First-principles data

1. Hf4Ta4GaSi3 (P2): HISS (remark: doubtful: it includes the strain energy of another functional's geometry) energy of mixing from HfTaGa and HfTaSi in the Ima2 structure -3.814 meV/atom